DFT results

1. bare Mo(110) versus amorphous Si3N4 with 4.3 NH2 and 4.3 NH per nm², initial uptake of bis(acetylacetonato)dioxomolybdenum after the inhibitor aniline (100 Pa; a layer with a one-molecule gap in each cell wherever it stays), precursor at 10 Pa: transition-state theory on optB88-vdW//r²SCAN+rVV10 (no better than guessing on published processes) (remark: r2SCAN+rVV10 missed its lab check on sticking probabilities; first steps on ideal surfaces, not a film's selectivity; one patch of a glass that a learned potential made; the slab has a lower form; this approach missed its lab check on selectivity; uptake on Mo(110) may be too high; uptake on Si3N4 may be too low) log10 of the Mo(110)/Si₃N₄ uptake rate ratio at 150 °C 0.1, log10 of the Mo(110)/Si₃N₄ uptake rate ratio at 250 °C 0.8, log10 of the Mo(110)/Si₃N₄ uptake rate ratio at 350 °C 1.7